Simulation summary

When Pb3SnSTe3 (R3m) (-2% uniaxial strain along [0001]) is calculated with PBEsol, the lowest q = 0 optical phonon frequency ν_opt (minus sign if imaginary) is 34.51 cm-1.
When CaInFeF₆ (P3m1) is calculated with r2SCAN (remark: without LO-TO splitting), the highest-frequency Γ mode without LO–TO splitting is 520 cm-1.
We ran TASK on NiO₂F₂ (P1̄) (on the lattice of PdO2F2) and found that its calculated energy gap is 0.72 eV.
We ran HSE06+D3 on solid hydrogen peroxide (HO) (at 6 GPa) and found that its (V − V_0)/V_0 is -16.06 %.